Calculated properties

We ran revTPSS on KRbAuBr$_{3}$Cl (space group Pm, #6) and found that its density of states N(E) averaged over approximately E$_{F}$ ± 0.2 eV is 0.432 states/eV per atom. When HfAuAl (space group P6$_{3}$/mmc, #194) is calculated with r2SCAN, the density of states N(E) averaged over approximately E$_{F}$ ± 0.2 eV is 0.621 states/eV per atom. When NaGaSTe (space group P$\bar{3}$m1, #164) (on the lattice of InGaSTe) is calculated with vdW-DF3-opt2, the density of states N(E) averaged over approximately E$_{F}$ ± 0.2 eV is 0.780 states/eV per atom. We ran PBEsol on copper palladium nitride (PdCu$_{3}$N) (space group Pm$\bar{3}$m, #221) and found that its density of states N(E) averaged over approximately E$_{F}$ ± 0.2 eV is 0.097 states/eV per atom. When CaNiC (space group P4$_{2}$/mmc, #131) is calculated with HSE12s, the density of states N(E) averaged over approximately E$_{F}$ ± 0.2 eV is 0.316 states/eV per atom, the Voigt–Reuss–Hill shear modulus is 49.33 GPa, the Hill-averaged Young's modulus is 127.5 GPa, the c$_{11}$ is 309.6 GPa, the c$_{12}$ is 22.62 GPa and the c$_{13}$ is 43.60 GPa. We ran HSE06 on MgGa4 (space group I4/m) and found that its density of states N(E) averaged over approximately E$_{F}$ ± 0.2 eV is 0.324 states/eV per atom. We ran MGGAC on InGa$_{2}$AlN$_{2}$As$_{2}$ (space group Pm, #6) and found that its density of states N(E) averaged over approximately E$_{F}$ ± 0.2 eV is 0.104 states/eV per atom. When InBiO$_{2}$ (space group P6$_{3}$/mmc, #194) (-3.6% biaxial strain in the (11-20) plane) is calculated with HSE06, the density of states N(E) averaged over approximately E$_{F}$ ± 0.2 eV is 0.132 states/eV per atom and the direction-averaged in-plane stress σ$_{ip}$ (positive for tension) is -10.11 GPa. When Pt$_{2}$CuZn (space group P4/mmm, #123) is calculated with r2SCAN, the density of states N(E) averaged over approximately E$_{F}$ ± 0.2 eV is 0.406 states/eV per atom, the mean magnitude of the group velocity on the Fermi surface is 6.470 10⁵ m/s, the ħω_p (directional average) is 6.690 eV, the in-plane Drude plasma frequency is 6.495 eV, the c-axis Drude plasma frequency is 7.064 eV and the direction-averaged resistivity scaling figure of merit (ρ$_{0λ}$) is 9.646 10⁻¹⁶ Ω m². We ran r2SCAN on Lu$_{2}$C (space group P$\bar{3}$m1, #164) and found that its density of states N(E) averaged over approximately E$_{F}$ ± 0.2 eV is 0.612 states/eV per atom, its mean magnitude of the group velocity on the Fermi surface is 2.460 10⁵ m/s, its ħω_p (directional average) is 2.455 eV, its in-plane Drude plasma frequency is 2.729 eV, its c-axis Drude plasma frequency is 1.785 eV and its direction-averaged resistivity scaling figure of merit (ρ$_{0λ}$) is 24.88 10⁻¹⁶ Ω m². We ran PBEsol on Rh$_{3}$Cd$_{2}$Sb (space group P$\bar{3}$m1, #164) (on the lattice of Rh3Zn2Sb) and found that its density of states N(E) averaged over approximately E$_{F}$ ± 0.2 eV is 0.576 states/eV per atom. Experimentally, CoNi (Fm-3m) has an ordered moment of 1.8 μB (for Co, neutron diffraction). We ran r2SCAN on CoNi (space group Pm$\bar{3}$m, #221) and found that its density of states N(E) averaged over approximately E$_{F}$ ± 0.2 eV is 1.118 states/eV per atom, its mean magnitude of the group velocity on the Fermi surface is 3.715 10⁵ m/s, its spin polarization near E$_{F}$ is -74.13 % and its maximum spin magnetic moment on a single atom is 2.017 Bohr magnetons. When iridium monoboride (IrB) (space group I4$_{1}$md, #109) is calculated with LDA, the density of states N(E) averaged over approximately E$_{F}$ ± 0.2 eV is 0.389 states/eV per atom and the mean magnitude of the group velocity on the Fermi surface is 3.423 10⁵ m/s. When CrSnS$_{2}$ (space group R$\bar{3}$m, #166) is calculated with AM05 (remark: not the ground state), the density of states N(E) averaged over approximately E$_{F}$ ± 0.2 eV is 0.482 states/eV per atom, the mean magnitude of the group velocity on the Fermi surface is 4.186 10⁵ m/s, the spin polarization near E$_{F}$ is 71.61 % and the maximum spin magnetic moment on a single atom is 2.744 Bohr magnetons. We ran LDA on RuCo$_{2}$Al$_{3}$ (space group P4/mmm, #123) and found that its density of states N(E) averaged over approximately E$_{F}$ ± 0.2 eV is 0.456 states/eV per atom. We ran mBEEF on Co$_{2}$NbSi$_{2}$ (space group I4/mmm, #139) (+0.8% biaxial strain in the (100) plane) and found that its density of states N(E) averaged over approximately E$_{F}$ ± 0.2 eV is 0.425 states/eV per atom, its E$_{strain}$ is 1.765 meV/atom and its direction-averaged in-plane stress σ$_{ip}$ (positive for tension) is 3.187 GPa. When ZrNi2Sn (space group Fm-3m) is calculated with r2SCAN, the density of states N(E) averaged over approximately E$_{F}$ ± 0.2 eV is 0.547 states/eV per atom, the mean magnitude of the group velocity on the Fermi surface is 3.865 10⁵ m/s, the ħω_p (directional average) is 4.010 eV and the direction-averaged resistivity scaling figure of merit (ρ$_{0λ}$) is 13.67 10⁻¹⁶ Ω m². When WSi$_{3}$C$_{4}$ (space group Amm2, #38) (-4.5% biaxial strain in the (001) plane) is calculated with PBEsol, the density of states N(E) averaged over approximately E$_{F}$ ± 0.2 eV is 0.267 states/eV per atom, the E$_{strain}$ is 46.62 meV/atom and the direction-averaged in-plane stress σ$_{ip}$ (positive for tension) is -16.36 GPa. When 1T-TiTe2 (space group P-3m1) (+1.5% shear strain between [1-100] and [0001]) is calculated with HSE06+D3(BJ), the density of states N(E) averaged over approximately E$_{F}$ ± 0.2 eV is 0.320 states/eV per atom, the mean magnitude of the group velocity on the Fermi surface is 5.438 10⁵ m/s, the E$_{strain}$ is 0.610 meV/atom and the shear stress is 0.516 GPa. When Ag5Sn (space group C2) is calculated with PBEsol, the density of states N(E) averaged over approximately E$_{F}$ ± 0.2 eV is 0.273 states/eV per atom. We ran MS0 on Hg4SiGe3 (space group R3m) and found that its density of states N(E) averaged over approximately E$_{F}$ ± 0.2 eV is 0.426 states/eV per atom. When Ag3Pt4Zn (space group I4/mmm) is calculated with r2SCAN, the density of states N(E) averaged over approximately E$_{F}$ ± 0.2 eV is 0.417 states/eV per atom. When NiAg$_{4}$Sn (space group C2/m, #12) is calculated with r2SCAN+rVV10, the density of states N(E) averaged over approximately E$_{F}$ ± 0.2 eV is 0.366 states/eV per atom. We ran AM05 on MoCuZn (space group P4mm, #99) and found that its density of states N(E) averaged over approximately E$_{F}$ ± 0.2 eV is 0.501 states/eV per atom.